Computed values

Task: estimate the DFT-r2SCAN result for Cu₃Ba (space group R3̄m, no. 166).
Answer: Vzz at the Ba nucleus -14.9 ×10²¹ V/m², asymmetry parameter η of the Ba EFG tensor 0.00, Ba quadrupolar coupling magnitude 85.0 MHz and max. NQR freq. (Ba) 42.5 MHz

Q: What does DFT-r2SCAN give for Mg2Pt2Ge (space group C2/c)?
A: The DOS at EF with SOC is 0.36 per eV per atom.